crystal  system  functional  remark  stable charge state q at EF = EV (4H-SiC) [e]  stable charge state for EF at the 4H-SiC conduction band minimum [e]
N on C's site near the interface of nitrided SiO2 on the polar faces of 4H-SiC  1.4 Å into the 4H-SiC from interface 1, the Si face, (0001), of 4H-SiC against nitrided SiO2  HSE06  one site in one model; shallow levels aren't counted  1  -1